Simulation summary

Crystal; System; Theory; Remark; log10(R_Ru(0001)/R_Al₂O₃) for uptake at 150 °C
bare Ru(0001) versus amorphous Al2O3 with 7.2 OH per nm²; "initial uptake of trimethylaluminium after the inhibitor aniline (100 Pa; a full layer wherever it stays), precursor at 10 Pa"; transition-state theory on r²SCAN+rVV10 (no better than guessing on published processes); "this method missed its lab check on sticking probabilities; first steps on ideal surfaces, not a film's selectivity; one patch of a glass that a learned potential made; the slab has a lower form; this approach missed its lab check on selectivity; uptake on Ru(0001) may be too high"; 0.0